Simulation summary

We ran rev-vdW-DF2 on the reaction Mo(CH2CHCH2)Cp(CO)2(g) + 16/3 O3(g) → Mo(s) + 8 CO2(g) + 2 CO(g) + 5 H2(g) (remark: this method missed its lab check, putting depositions too far uphill) and found that its electronic energy of reaction is -36.93 eV, its reaction free energy at 200 °C with each gas at 1 bar is -42.99 eV, its reaction free energy at 300 °C with each gas at 1 bar is -44.10 eV and its reaction free energy at 400 °C with each gas at 1 bar is -45.21 eV.